cadmium sulfide, film, in (11-20) orientation,, about 8 Å thick, with Se for the outermost S by DFT (PBEsol) -> electron affinity (EA) 4.2 eV
orthorhombic antimony selenide (Pnma, No. 62), atomically thin sheet, 1 layer by DFT-LDA -> electron affinity (EA) 4.4 eV [experiment: Sb2Se3 (Pnma): electron affinity = 4.15 eV]
HfSe2 (P21/c), (001) surface, 6.6 Å film by r2SCAN meta-GGA -> electron affinity (EA) 4.7 eV
orthorhombic GeSi₃O₈(100) surface (Cmmm, No. 65), 9.1 Å film by DFT (PBE) -> electron affinity (EA) 4.9 eV
orthorhombic Al₃Ga₂P₃As₂(100) surface (Imm2, No. 44), 5.9 Å film by PBE0@PBE -> electron affinity (EA) 4.5 eV
KSbO3 (R-3), (10-11) surface, 18.2 Å film by DFT (PBEsol) -> electron affinity (EA) 2.3 eV
tetragonal LuLaN₂(110) surface (P4/mmm, No. 123), 12.4 Å film by DFT (PBEsol) (remark: doubtful: the k-points may have missed a band edge, or a crossing of bands) -> electron affinity (EA) 2.3 eV
trigonal lanthanum yttrium oxide(11-20) surface (P3m1, No. 156), 5.7 Å film by DFT (PBE) -> electron affinity (EA) 1.4 eV
orthorhombic SnPbO₂ (Imma, No. 74), atomically thin sheet, 2 layers by rev-vdW-DF2 -> electron affinity (EA) 3.0 eV
YScAlN3 (P3m1), (11-20) surface, 9.5 Å film by DFT (PBEsol) -> electron affinity (EA) 2.3 eV
W₃S₅Se, V_W× (next to 5 S and 1 Se) in a sheet, 27-atom cell by DFT (PBEsol) (remark: doubtful) -> electron affinity (EA) 5.2 eV
monoclinic Al₄P₃As(010) surface (Cm, No. 8), 9.8 Å film by SCAN -> electron affinity (EA) 4.7 eV
trigonal HgCd₂S₂Se(11-20) surface (P3m1, No. 156), 4.3 Å film by DFT (PBE) -> electron affinity (EA) 4.1 eV
Nb2SeS3Br4 (Cm), sheet, 3 layers by HSE06@PBE -> electron affinity (EA) 3.7 eV
PbSnSSe, S_Se× in a sheet, 36-atom cell by DFT-LDA (remark: doubtful) -> electron affinity (EA) 3.7 eV
beta-mercury sulfide(110) surface, 16.6 Å film by DFT (PBE) -> electron affinity (EA) 5.2 eV
SiP, neutral Si-on-P antisite (site 3 of 3) in a sheet, 36-atom cell by SCAN (remark: doubtful) -> electron affinity (EA) 4.9 eV
ZrO2 (P42/nmc), (100) surface, 9.0 Å film by DFT (PBE) -> electron affinity (EA) 2.1 eV [experiment: ZrO2 (phase not stated): electron affinity = 2.07 eV]
rhombohedral Al₄InP₃As₂(11-20) surface (R3m, No. 160), 4.0 Å film by DFT (PBE) -> electron affinity (EA) 3.7 eV
trigonal Zn₃MgO₄(11-20) surface (P3m1, No. 156), 8.2 Å film by PBE+D3 -> electron affinity (EA) 4.3 eV
Ga2BAs3 (Imm2), (100) surface, 7.6 Å film by DFT (PBE) -> electron affinity (EA) 4.3 eV
ScGe2SbSe5 (P3m1), sheet, 1 layer by vdW-DF-C09 (remark: doubtful) -> electron affinity (EA) 4.1 eV
MgZnO2 (R-3m), (11-20) surface, 9.1 Å film by HSE06 hybrid DFT -> electron affinity (EA) 3.3 eV
2H-WSSe, atomically thin sheet, 4 layers by r2SCAN meta-GGA (remark: doubtful) -> electron affinity (EA) 5.8 eV